First-principles data

LiEuIrH6 (F-43m) by r2SCAN meta-GGA → magnetization M 0.78 μ_B/atom
Y8As4P3S (R-3m) by r2SCAN meta-GGA → yttrium 4d occupation number per atom 1.9, arsenic 4s occupation number per atom 1.5, barycentre of the filled part of the As 4s band referenced to the Fermi energy -10.85 eV, arsenic 4p occupation number per atom 4.0, barycentre of the filled part of the As 4p band referenced to the Fermi energy -2.72 eV, phosphorus 3p occupation number per atom 4.0
Ni5(Se2O5)2(HSeO3)2Cl4 (C2/c) by r²SCAN+U → magnetization M 0.06 μ_B/atom
Ac2TiP2N6 (R-3m) by r2SCAN meta-GGA → ⟨q_Bader⟩(Ac) 2.15 e, ⟨q_Bader⟩(Ti) 2.21 e, ⟨q_Bader⟩(P) 2.75 e, ⟨q_Bader⟩(N) -2.00 e